Simulation summary

Calculations on the post-reactive complex in the gas-phase abstraction reaction of H atoms with NbF5 to give NbF4 and HF (spin doublet) with ωB97M-V//ωB97X-D3(BJ) (remark: not checked against measurements) yield a relative enthalpy at 298 K (vs. separated reactants) of -91.9 kJ/mol.
Calculations on the reactant complex of the gas-phase protolysis ScCp3 + HCOOH → Sc(HCOO)Cp2 + CpH (singlet) with ωB97M-V//ωB97X-D3(BJ) (remark: not checked against measurements) yield a relative enthalpy at 298 K (vs. separated reactants) of -56.8 kJ/mol.
With r2SCAN-D4//ωB97X-D3(BJ), we obtain for the product adduct in the gas-phase ligand-exchange reaction of MoOCl4 with AlH(CH3)2 to give MoH(O)Cl3 and Al(CH3)2Cl (spin-zero state) (remark: not checked against measurements) a relative enthalpy at 298 K (vs. separated reactants) of -168.4 kJ/mol.
With r2SCAN-D4//ωB97X-D3(BJ), we obtain for the reactant complex (RC) of the protolysis Ga(C2H5)3(g) + N2H4(g) → Ga(NH2NH)(C2H5)2(g) + C2H6(g) (spin-zero state) (remark: not checked against measurements) a relative enthalpy at 298 K (vs. separated reactants) of -81.8 kJ/mol.
With PBE0-D3(BJ)//ωB97X-D3(BJ), we obtain for the reactant complex (RC) of the protolysis TiF4(g) + N2H4(g) → Ti(NH2NH)F3(g) + HF(g) (spin-zero state) (remark: not checked against measurements) a relative enthalpy at 298 K (vs. separated reactants) of -77.7 kJ/mol.
Calculations on the reactant complex of the gas-phase reaction HfCp2Cl2 + B(OH)(OSiH3)2 → Hf(OB(OSiH3)2)Cp2Cl + HCl (singlet; second reactant: a molecular model of boron's hydroxyl; surface modeled: silica) with PW6B95-D3(BJ)//ωB97X-D3(BJ) (remark: not checked against measurements) yield a relative enthalpy at 298 K (vs. separated reactants) of -30.6 kJ/mol.
Calculations on the reactant complex of the gas-phase oxidative addition Co(CO)3 + SiH2Cl2 → CoH(SiHCl2)(CO)3 (doublet) with PW6B95-D3(BJ)//ωB97X-D3(BJ) (remark: not checked against measurements) yield a relative enthalpy at 298 K (vs. separated reactants) of -31.8 kJ/mol.
With r2SCAN-D4//ωB97X-D3(BJ), we obtain for the pre-reactive complex of the abstraction Al(CH3)2Cl + OH → Al(CH2)(CH3)Cl + H2O in the gas phase (spin doublet) (remark: not checked against measurements) a relative enthalpy at 298 K (vs. separated reactants) of -236.5 kJ/mol.
Calculations on the reactant complex of the gas-phase reaction Ru(cyclo[CHCHCHCHN])(EtCp) + Si(NH2)4 → Ru(NHSi(NH2)3)(EtCp) + cyclo[CHCHCHCHNH] (singlet; second reactant: a molecular model of an amino group; surface modeled: silicon nitride) with PBE0-D3(BJ)//ωB97X-D3(BJ) (remark: not checked against measurements) yield a relative enthalpy at 298 K (vs. separated reactants) of -28.2 kJ/mol.
With r2SCAN-D4//ωB97X-D3(BJ), we obtain for the encounter complex of Al(CH3)2Cl and HN(CH3)2 in the gas-phase protolysis yielding Al(N(CH3)2)(CH3)2 and HCl (spin-zero state) (remark: not checked against measurements) a relative enthalpy at 298 K (vs. separated reactants) of -135.5 kJ/mol.
Calculations on the product-side complex on the gas-phase silylation pathway from MoCl4 + Si2H6 to Mo(SiH3)Cl3 + SiH3Cl (multiplicity = 3) with PBE0-D3(BJ)//ωB97X-D3(BJ) (remark: not checked against measurements) yield a relative enthalpy at 298 K (vs. separated reactants) of -9.9 kJ/mol.
With PBE0-D3(BJ)//ωB97X-D3(BJ), we obtain for the reactant complex of the gas-phase protolysis ScBr3 + N2H4 → Sc(NH2NH)Br2 + HBr (singlet) (remark: not checked against measurements) a relative enthalpy at 298 K (vs. separated reactants) of -158.9 kJ/mol.
With ωB97M-V//ωB97X-D3(BJ), we obtain for an intermediate of the gas-phase ligand exchange Al(CH3)2Cl + Zn(C2H5)2 → Al(C2H5)(CH3)2 + Zn(C2H5)Cl (singlet, with both the old and the new bonds) (remark: not checked against measurements) a relative enthalpy at 298 K (vs. separated reactants) of -64.5 kJ/mol.
With PBE0-D3(BJ)//ωB97X-D3(BJ), we obtain for the reactant complex of the gas-phase protolysis Pt(CH3)2(cod) + HCOOH → Pt(HCOO)(CH3)(cod) + CH4 (singlet; cod: 1,5-cyclooctadiene) (remark: not checked against measurements) a relative enthalpy at 298 K (vs. separated reactants) of -35.6 kJ/mol.
Calculations on the reactant complex of the gas-phase ligand exchange BCl3 + Al(C2H5)3 → BCl2CH2CH3 + Al(C2H5)2Cl (singlet) with PBE0-D3(BJ)//ωB97X-D3(BJ) (remark: not checked against measurements) yield a relative enthalpy at 298 K (vs. separated reactants) of -20.7 kJ/mol.
Calculations on the reactant complex of the gas-phase abstraction Al(CH3CH(CH3)O)(CH3)2 + OH → Al(CH3CH(CH2)O)(CH3)2 + H2O (spin doublet) with ωB97M-V//ωB97X-D3(BJ) (remark: not checked against measurements) yield a relative enthalpy at 298 K (vs. separated reactants) of -212.6 kJ/mol.
Calculations on the pre-reactive complex for the oxidative addition reaction RuCl2(CO)2 + Si2H6 → Ru(SiH3)2Cl2(CO)2 in the gas phase (spin-zero state) with PBE0-D3(BJ)//ωB97X-D3(BJ) (remark: not checked against measurements) yield a relative enthalpy at 298 K (vs. separated reactants) of -76.6 kJ/mol.
With ωB97M-V//ωB97X-D3(BJ), we obtain for an intermediate of the gas-phase reaction SiCl(CH3)3 + Si(NH2)4 → Si(CH3)3(NH2) + SiCl(NH2)3 (singlet, whose only reacting bonds are the old Si-N and the new Si-N; second reactant: a molecular model of an amino group; surface modeled: silicon nitride) (remark: not checked against measurements) a relative enthalpy at 298 K (vs. separated reactants) of 9.1 kJ/mol.
Calculations on the reactant complex of the gas-phase oxidative addition Ru(CH3)Cp(CO) + HI → RuH(CH3)CpI(CO) (spin-zero state) with r2SCAN-D4//ωB97X-D3(BJ) (remark: not checked against measurements) yield a relative enthalpy at 298 K (vs. separated reactants) of -74.0 kJ/mol.
With PW6B95-D3(BJ)//ωB97X-D3(BJ), we obtain for an intermediate in the gas-phase formation of Pt(SiH2Cl)(CH3)2Cl from Pt(CH3)2 and SiH2Cl2 via oxidative addition (2S+1 = 1, both reactant-side and product-side bonds present) (remark: not checked against measurements) a relative enthalpy at 298 K (vs. separated reactants) of -100.7 kJ/mol.
Calculations on the product complex of the gas-phase ligand exchange SnCl4 + Al(CH3)3 → Sn(CH3)Cl3 + Al(CH3)2Cl (singlet) with PW6B95-D3(BJ)//ωB97X-D3(BJ) (remark: not checked against measurements) yield a relative enthalpy at 298 K (vs. separated reactants) of -158.8 kJ/mol.
With ωB97M-V//ωB97X-D3(BJ), we obtain for the product complex of the gas-phase protolysis Rh(C2H4)2(acac) + CH3OH → Rh(C2H4)2(CH3O) + Hacac (singlet; Hacac: acetylacetone (enol), acac: acetylacetonate) (remark: not checked against measurements) a relative enthalpy at 298 K (vs. separated reactants) of 58.9 kJ/mol.
With PW6B95-D3(BJ)//ωB97X-D3(BJ), we obtain for the initial complex of MoF5 with SiH2Cl2 on the gas-phase ligand-exchange pathway to MoClF4 + SiH2ClF (spin doublet) (remark: not checked against measurements) a relative enthalpy at 298 K (vs. separated reactants) of -31.6 kJ/mol.
With PW6B95-D3(BJ)//ωB97X-D3(BJ), we obtain for the reactant complex of the gas-phase reaction Mo(MeCp)(CO)2(NO) + C6H5OH → Mo(OC6H5)(CO)2(NO) + MeCpH (singlet; second reactant: a molecular model of a phenolic hydroxyl; surface modeled: an oxidised carbon mask, or a resist; MeCpH: 1-methylcyclopentadiene) (remark: not checked against measurements) a relative enthalpy at 298 K (vs. separated reactants) of -34.9 kJ/mol.